HSE06 on r2SCAN geometries predicts that an O atom (neighbours Ga at 1.93 Å (which has 4 O), Zn at 1.94 Å (4 O), Ga at 2.16 Å (4 O), In at 2.17 Å (5 O); 2.1 Å from the defect) at an O vacancy (charge +1; the missing O was bonded to 1 Ga and 2 Zn; nearest metals Zn at 1.8 Å, Ga at 1.8 Å, Zn at 2.3 Å, Zn at 2.6 Å and Zn at 3.2 Å) in non-crystalline InGaZnO₄ (remark: a learned potential made the glass; it may ionize in a larger cell; this form is never the stable one in HSE06) has an integrated s spin density within the atom's PAW sphere of 0.008 electrons and an atomic p spin population (PAW sphere) of 0.045 electrons.